- intermetallic La₂AgGa₂ (100) surface (space group P4/mbm), 7.1 Å thick layer: MS-B86bl (remark: doubtful: it includes the strain energy of another functional's geometry) surface energy γ 1.0 J/m²
- KBiS2 (space group P-3m1), (10-10) surface, 10.5 Å film: DFT-PBEsol surface energy γ 0.3 J/m²
- intermetallic Sr₂PdGa₃ (112̄0) surface (space group P6̄m2), 8.7 Å thick layer: DFT-HSE06 (remark: doubtful: it includes the strain energy of another functional's geometry) surface energy γ 0.9 J/m²
- intermetallic BaPdIn (101̄0) surface (space group P6̄2m), 13.4 Å thick layer: DFT-r2SCAN (remark: doubtful: the cells may differ in a second way, such as a distortion that only some of them made, so their differences needn't come from the stated change) surface energy γ 0.6 J/m²
- intermetallic PdNiSn (001) surface (space group P2₁/m), 12.4 Å thick layer: DFT-r2SCAN surface energy γ 0.8 J/m²
- In3BiTe4 (space group I4/mmm), (100) surface, 15.6 Å film: DFT-r2SCAN surface energy γ 0.3 J/m²
- Cd2HgTe3 (space group Imm2), (100) surface, 9.2 Å film: MS-B86bl (remark: doubtful: it includes the strain energy of another functional's geometry) surface energy γ 0.1 J/m²
- AuCu4 (space group I4/m), (110) surface, 4.1 Å film: DFT (LDA) (remark: doubtful: it includes the strain energy of another functional's geometry) surface energy γ 2.3 J/m² [experiment: Cu0.8Au0.2 (alloy): mean surface energy = 1.16 J/m² (1123 K)]
- LiBC (112̄0) surface (space group P6₃/mmc), 8.2 Å thick layer: MACE-MPA-0 (machine-learned potential) surface energy γ 2.7 J/m²
- intermetallic RuRh₂Co (112̄0) surface (space group R3̄m), 7.9 Å thick layer: MACE-MPA-0 (machine-learned potential) surface energy γ 2.4 J/m²
- intermetallic TiNbNi (010) surface (space group Ima2), 9.1 Å thick layer: r²SCAN+rVV10 surface energy γ 2.7 J/m²
- TiBi2 (space group I4/mcm), (101) surface, 6.7 Å film: optB86b-vdW (remark: doubtful: it includes the strain energy of another functional's geometry) surface energy γ 0.9 J/m²
- Cu₂SiS₃ (100) surface (space group Cmc2₁), 10.8 Å thick layer: DFT-PBEsol surface energy γ 0.3 J/m²
- wolframite-type InTaO₄ (001) surface, 10.3 Å thick layer: DFT (LDA) (remark: doubtful: it includes the strain energy of another functional's geometry) surface energy γ 1.6 J/m²
- FeCoNi (space group Pnma), (001) surface, 3.7 Å film: MEAM (force field) surface energy γ 2.2 J/m²
- hafnium zinc carbide Hf₂ZnC (space group P6₃/mmc), (101̄0) face, 8.4 Å thick layer: DFT-PBEsol surface energy γ 2.2 J/m²